crystal & system & functional & remark & ΔE vs. polar Pca21 film [meV per formula unit] \\
\hline
polar orthorhombic (Pca21) Hf0.5Zr0.5O2 with Be on 3.12% of the cation sites and compensating vacancies on 1.56% of the O sites & clamped to the polar phase's (111) plane at 0% biaxial strain, in its own lowest orientation, one quasi-random Zr16Hf15BeO63 cell & HSE06 on r2SCAN+rVV10 geometries & not checked against measurements & 0.0 \\
ZrO₂ + 6.25 at.% Ga (cation basis), orthorhombic Pbca, antipolar, with 1.56% of O sites empty to balance the dopant charge & lattice-matched to the polar phase's (001) plane under -3% biaxial strain, own minimum-energy orientation, cation disorder from a single Zr₃₀Ga₂O₆₃ SQS & LDA & not checked against measurements & -67.2 \\
tetragonal P42/nmc phase of Hf₀.₅Zr₀.₅O₂ with 3.12% of the O sublattice left vacant without charge compensation & lattice-matched to the polar phase's (111) plane under 0% biaxial strain, own minimum-energy orientation, cation disorder from a single Hf₁₆Zr₁₆O₆₂ SQS & PBEsol & the same calculation in r2SCAN+rVV10 missed its lab check & 43.5 \\
polar Pca2₁ HfO₂ containing Gd on 6.25% of cation sites together with compensating O-site vacancies on 1.56% of O sites & lattice-matched to the polar phase's (001) plane under 0% biaxial strain, own minimum-energy orientation, cation disorder from a single Hf₃₀Gd₂O₆₃ SQS & HSE06 on r2SCAN+rVV10 geometries & not checked against measurements & 0.0 \\
tetragonal (P42/nmc) HfO2 with Sc on 12.5% of the cation sites and compensating vacancies on 3.12% of the O sites & clamped to the polar phase's (001) plane at 0% biaxial strain, in its own lowest orientation, one quasi-random Hf28Sc4O62 cell & PBEsol & the same calculation in r2SCAN+rVV10 missed its lab check; the tetragonal cell is distorted, and is tetragonal only on average & 13.6 \\
HfO₂ in the tetragonal P42/nmc structure with Mg replacing 6.25% of the cations, charge-balanced by vacancies on 3.12% of the O sites & lattice-matched to the polar phase's (111) plane under -2% biaxial strain, own minimum-energy orientation, cation disorder from a single Hf₃₀Mg₂O₆₂ SQS & LDA & the same calculation in r2SCAN+rVV10 missed its lab check; the tetragonal cell is distorted, and is tetragonal only on average & -0.8 \\
polar orthorhombic ZrO₂ with Sn substituting for 6.25% of the cations & lattice-matched to the polar phase's (111) plane under +2% biaxial strain, own minimum-energy orientation, cation disorder from a single Zr₃₀Sn₂O₆₄ SQS & HSE06 on r2SCAN+rVV10 geometries & not checked against measurements & 0.0 \\
antipolar orthorhombic (Pbca) HfO2 with Ba on 6.25% of the cation sites and compensating vacancies on 3.12% of the O sites & clamped to the polar phase's (111) plane at 0% biaxial strain, in its own lowest orientation, one quasi-random Hf30Ba2O62 cell & r2SCAN+rVV10 & not checked against measurements & -26.9 \\